Calculated properties

tetragonal CuGeInO4 [I-4] was studied in MACE-MPA-0 (machine-learned potential) (remark: without LO-TO splitting), where its highest Γ-point phonon frequency equals 681 cm⁻¹.